First-principles data

Hf2S2SeTe [Cm] (at 4 GPa) was studied in LDA, where its average DOS within approximately ±0.2 eV of the Fermi level equals 0.109 states/eV per atom.